First-principles data

α-cristobalite SiO2(101) surface with 4.9 single silanol groups per nm², band of the antisymmetric C-H stretch of CH3 bonded to O (4 modes per cell) at the reacting site after the step O-Hf(OMe)3* + H2S → O-Hf(OMe)2(SH)* + MeOH (earlier: Hf(OMe)4 monomer binds at O-H and loses OMe as MeOH), 1.6 nm² surface cell by rev-vdW-DF2 (remark: the product may have lower forms) => mean length of the stretching bonds 1.104 Å